Computed values

ScPt₆Ga (P4/mmm); SevenNet-l3i5 (machine-learned potential); c44 68.21 GPa; VRH Poisson's ratio 0.356; polycrystalline P-wave velocity 4.100 km/s; transverse wave speed cT in a polycrystalline solid 1.936 km/s; Debye temperature from elastic constants 258.8 K
YSO (P1); BLYP (remark: doubtful); me* 1.20 m_0